crystal  system  functional  remark  result
amorphous Ga-Zn oxide (Ga:Zn = 5:1)  O atom (bonded to 3 Ga; 3.78 Å from the defect) at an O vacancy (charge 0; the missing O was bonded to 3 Ga; nearest metals Ga at 1.6 Å, Ga at 1.7 Å, Ga at 2.3 Å, Ga at 3.2 Å and Ga at 3.3 Å)  HSE06 on r²SCAN geometries  such values missed their lab check; a learned potential made the glass; includes a lasting rearrangement of the glass  C_Q(¹⁷O) 6.26 MHz
Ga-Zn-O in the amorphous phase (Ga:Zn at. ratio 2:1)  O atom (bonded to 2 Ga and 1 Zn; 3.83 Å from the defect) at interstitial H (charge -1; as H on metal; nearest metals Zn at 1.6 Å, Ga at 1.9 Å, Ga at 2.9 Å, Ga at 2.9 Å and Ga at 3.0 Å)  LAK on r²SCAN geometries  such values missed their lab check; a learned potential made the glass; usually not the lowest form at this charge  C_Q(¹⁷O) 4.95 MHz
a-InGaZnO (In:Ga:Zn = 1:3:2)  O atom (bonded to 2 Ga and 1 Zn; 3.89 Å from the defect) at interstitial H (charge -1; as H on metal; nearest metals Ga at 1.6 Å, Zn at 2.3 Å, Zn at 2.4 Å, Ga at 2.7 Å and Zn at 3.1 Å)  HSE06 on r²SCAN geometries  such values missed their lab check; a learned potential made the glass; usually not the lowest form at this charge  C_Q(¹⁷O) 4.75 MHz
a-InGaZnO (In:Ga:Zn = 2:3:1)  O atom (bonded to 1 In, 1 Ga and 2 Zn at 1.96 to 2.12 Å), pristine structure from quench run 3  LAK on r²SCAN geometries  such values missed their lab check; a learned potential made the glass  C_Q(¹⁷O) -0.84 MHz
amorphous In-Ga oxide (In:Ga = 1:5)  O atom (bonded to 3 Ga at 1.84 to 1.97 Å), defect-free, quenched sample 3  LAK on r²SCAN geometries  such values missed their lab check; a learned potential made the glass  C_Q(¹⁷O) 4.89 MHz
In-Zn-O in the amorphous phase (In:Zn at. ratio 2:1)  O atom (bonded to 2 In and 1 Zn; 2.91 Å from the defect) at an O vacancy (charge 0; the missing O was bonded to 3 In and 1 Zn; nearest metals Zn at 1.8 Å, In at 1.8 Å, In at 2.5 Å, In at 2.7 Å and Zn at 3.8 Å)  DFT-r2SCAN  such values missed their lab check; a learned potential made the glass  C_Q(¹⁷O) 5.45 MHz; asymmetry parameter η of the electric field gradient tensor 0.80
In-Zn-O in the amorphous phase (In:Zn at. ratio 1:2)  O atom (bonded to 2 In and 2 Zn; 2.67 Å from the defect) at an O vacancy (charge 0; the missing O was bonded to 4 Zn; nearest metals Zn at 1.6 Å, Zn at 1.7 Å, Zn at 1.8 Å, Zn at 2.4 Å and Zn at 3.4 Å)  HSE06 on r²SCAN geometries  such values missed their lab check; a learned potential made the glass  C_Q(¹⁷O) -1.89 MHz
amorphous In-Ga-Zn oxide (In:Ga:Zn = 1:4:1)  O atom (bonded to 3 Ga; 2.83 Å from the defect) at an O vacancy holding one H (charge -1; as H on metal; the missing O was bonded to 1 In and 2 Ga; nearest metals Ga at 1.8 Å, Ga at 2.0 Å, In at 2.5 Å, Zn at 3.3 Å and Ga at 3.4 Å)  LAK on r²SCAN geometries  such values missed their lab check; a learned potential made the glass; it may ionize in a larger cell; metals trap two of the electrons, and in HSE06 such forms are almost never as stable as charge +1  C_Q(¹⁷O) 5.51 MHz
a-InGaZnO (In:Ga:Zn = 1:3:6)  O atom (bonded to 1 Ga and 3 Zn at 1.92 to 2.09 Å), pristine structure from quench run 7  LAK on r²SCAN geometries  such values missed their lab check; a learned potential made the glass  C_Q(¹⁷O) 2.16 MHz
a-InGaZnO$_4$ cooled at a rate of 3 × 10¹² K/s  O atom (bonded to 2 Ga and 1 Zn; 3.18 Å from the defect) at an O vacancy with one H 4.4 Å away (charge +1; as H on metal; the missing O was bonded to 2 Ga and 1 Zn; the metals nearest to the vacant site are Ga at 1.8 Å, Ga at 2.0 Å, Zn at 2.7 Å, Zn at 2.9 Å and Zn at 3.2 Å)  LAK on r²SCAN geometries  such values missed their lab check; a learned potential made the glass  C_Q(¹⁷O) 4.30 MHz
In-Zn-O in the amorphous phase (In:Zn at. ratio 5:1)  O atom (bonded to 3 In and 1 Zn; 3.36 Å from the defect) at interstitial H (charge +1; as a hydroxyl; nearest metals In at 2.5 Å, In at 2.6 Å, In at 2.7 Å, In at 2.8 Å and Zn at 2.9 Å)  LAK on r²SCAN geometries  such values missed their lab check; a learned potential made the glass  C_Q(¹⁷O) 3.61 MHz
In-Zn-O in the amorphous phase (In:Zn at. ratio 1:1)  O atom (bonded to 3 In and 1 Zn; 2.87 Å from the defect) at an O vacancy (charge 0; the missing O was bonded to 2 In and 2 Zn; nearest metals In at 1.7 Å, In at 2.0 Å, Zn at 2.1 Å, Zn at 2.5 Å and In at 3.6 Å)  LAK on r²SCAN geometries  such values missed their lab check; a learned potential made the glass; the sign means little, as η is near 1  C_Q(¹⁷O) 1.67 MHz
In-Ga-O in the amorphous phase (In:Ga at. ratio 1:2)  O atom (bonded to 1 In and 2 Ga; to 2 Ga without the defect; 2.63 Å from the defect) at interstitial H (charge -1; as H on metal; nearest metals Ga at 1.5 Å, Ga at 1.9 Å, Ga at 2.8 Å, In at 3.0 Å and Ga at 3.1 Å)  HSE06 on r²SCAN geometries  such values missed their lab check; a learned potential made the glass; usually not the lowest form at this charge; the sign means little, as η is near 1  C_Q(¹⁷O) 5.51 MHz
a-InGaZnO (In:Ga:Zn = 5:1:6)  O atom (bonded to 1 In, 1 Ga and 2 Zn; 2.90 Å from the defect) at interstitial H (charge +1; as a hydroxyl; nearest metals Ga at 2.6 Å, In at 2.7 Å, In at 2.8 Å, In at 2.9 Å and Zn at 3.3 Å)  HSE06 on r²SCAN geometries  such values missed their lab check; a learned potential made the glass  C_Q(¹⁷O) -2.84 MHz
Ga-Zn-O in the amorphous phase (Ga:Zn at. ratio 1:1)  O atom (bonded to 2 Ga and 1 Zn; to 3 Ga without the defect; 1.63 Å from the defect) at an O vacancy (charge +2; the missing O was bonded to 2 Ga and 1 Zn; nearest metals Ga at 2.0 Å, Ga at 2.1 Å, Zn at 2.1 Å, Ga at 2.2 Å and Ga at 3.2 Å)  LAK on r²SCAN geometries  such values missed their lab check; a learned potential made the glass; includes a lasting rearrangement of the glass  C_Q(¹⁷O) -3.81 MHz
a-InGaZnO (In:Ga:Zn = 1:2:1)  O atom (bonded to 2 Ga and 1 Zn; 3.50 Å from the defect) at an O vacancy (charge 0; the missing O was bonded to 1 In, 1 Ga and 1 Zn; nearest metals Ga at 1.7 Å, Zn at 1.7 Å, In at 2.9 Å, Ga at 3.1 Å and Ga at 3.2 Å)  LAK on r²SCAN geometries  such values missed their lab check; a learned potential made the glass; includes a lasting rearrangement of the glass  C_Q(¹⁷O) 4.33 MHz
amorphous Ga-Zn oxide (Ga:Zn = 1:2)  O atom (bonded to 4 Zn; 3.83 Å from the defect) at an O vacancy with one H 3.8 Å away (charge -1; as H on metal; the missing O was bonded to 2 Ga and 1 Zn; the metals nearest to the vacant site are Zn at 1.7 Å, Ga at 1.8 Å, Zn at 2.1 Å, Zn at 2.4 Å and Zn at 2.8 Å)  DFT-r2SCAN  such values missed their lab check; a learned potential made the glass; metals trap two of the electrons, and in HSE06 such forms are almost never as stable as charge +1  C_Q(¹⁷O) 2.53 MHz; asymmetry parameter η of the electric field gradient tensor 0.29
amorphous In-Zn oxide (In:Zn = 1:3)  O atom (bonded to 4 Zn; 3.10 Å from the defect) at two interstitial H from a split H2 (charge 0; as one H on metal and a hydroxyl; the metals nearest to either H are Zn at 1.6 Å, Zn at 1.7 Å, Zn at 2.5 Å, Zn at 2.5 Å and In at 2.7 Å)  DFT-r2SCAN  such values missed their lab check; a learned potential made the glass; includes a lasting rearrangement of the glass  C_Q(¹⁷O) 1.76 MHz; asymmetry parameter η of the electric field gradient tensor 0.22
In-Ga-O in the amorphous phase (In:Ga at. ratio 1:1)  O atom (bonded to 2 In and 1 Ga; 3.47 Å from the defect) at an O vacancy holding one H (charge -1; as H on metal; the missing O was bonded to 1 In and 2 Ga; nearest metals Ga at 1.7 Å, In at 2.0 Å, Ga at 3.0 Å, Ga at 3.5 Å and Ga at 3.5 Å)  HSE06 on r²SCAN geometries  such values missed their lab check; a learned potential made the glass; it may ionize in a larger cell; metals trap two of the electrons, and in HSE06 such forms are almost never as stable as charge +1; includes a lasting rearrangement of the glass  C_Q(¹⁷O) 6.60 MHz
amorphous Ga$_2$O$_3$  O atom (neighbours Ga at 1.82 Å (which has 4 O), Ga at 1.83 Å (4 O), Ga at 2.18 Å (5 O); 2.43 Å from the defect) at an O vacancy (charge +2; the missing O was bonded to 3 Ga; nearest metals Ga at 1.9 Å, Ga at 2.1 Å, Ga at 2.4 Å, Ga at 3.5 Å and Ga at 3.5 Å)  DFT-r2SCAN  such values missed their lab check; a learned potential made the glass  C_Q(¹⁷O) 6.85 MHz; asymmetry parameter η of the electric field gradient tensor 0.07
amorphous In-Ga-Zn oxide (In:Ga:Zn = 10:1:1)  O atom (bonded to 3 In and 1 Zn; 3.06 Å from the defect) at interstitial H (charge +1; as a hydroxyl; nearest metals In at 2.8 Å, In at 2.9 Å, In at 2.9 Å, In at 3.0 Å and In at 3.0 Å)  HSE06 on r²SCAN geometries  such values missed their lab check; a learned potential made the glass; includes a lasting rearrangement of the glass; the sign means little, as η is near 1  C_Q(¹⁷O) -3.01 MHz
In-Ga-O in the amorphous phase (In:Ga at. ratio 2:1)  O atom (bonded to 1 In and 2 Ga; 2.71 Å from the defect) at an O vacancy holding one H (charge +1; as H on metal; the missing O was bonded to 1 In and 2 Ga; nearest metals In at 1.6 Å, Ga at 1.9 Å, Ga at 3.2 Å, In at 3.2 Å and Ga at 3.3 Å)  DFT-r2SCAN  such values missed their lab check; a learned potential made the glass; includes a lasting rearrangement of the glass  C_Q(¹⁷O) 5.25 MHz; asymmetry parameter η of the electric field gradient tensor 0.73
amorphous In$_2$O$_3$  O atom (bonded to 3 In at 2.06 to 2.14 Å) (the lower in coupling of 2 such), pristine structure from quench run 6  LAK on r²SCAN geometries  such values missed their lab check; a learned potential made the glass  C_Q(¹⁷O) 3.78 MHz
In-Zn-O in the amorphous phase (In:Zn at. ratio 1:5)  O atom (bonded to 3 Zn; 3.67 Å from the defect) at interstitial H (charge +1; as a hydroxyl; nearest metals In at 2.5 Å, Zn at 2.5 Å, Zn at 2.6 Å, Zn at 2.8 Å and Zn at 2.8 Å)  DFT-r2SCAN  such values missed their lab check; a learned potential made the glass; includes a lasting rearrangement of the glass  C_Q(¹⁷O) 4.42 MHz; asymmetry parameter η of the electric field gradient tensor 0.55